Calculated properties

zinc-blende GaAs (F-43m), Au on Ga's site, charge 0, spin 1, about C3v symmetry; DD-PBE0 on HSE06 geometries (remark: the ground state is unsure; sensitive to the k-mesh); total arsenic spin population: 1.43 electrons; total gold spin population: 0.30 electrons; total gallium spin population: 0.27 electrons